{"formula": "amorphous InGaZnO₄ quenched at 270 K/ps", "case": "Ga atom (bonded to 4 O; 2.77 Å from the defect) at interstitial H (charge -1; as a hydroxyl; nearest metals Zn at 2.5 Å, Ga at 2.6 Å, Zn at 2.6 Å, Ga at 2.8 Å and In at 2.8 Å)", "xc": "LAK on r²SCAN geometries", "remark": "such values missed their lab check; a learned potential made the glass; it may ionize in a larger cell; metals trap two of the electrons, and in HSE06 such forms are almost never as stable as charge +1", "⁷¹Ga quadrupole coupling constant (C_Q) [MHz]": -19.9}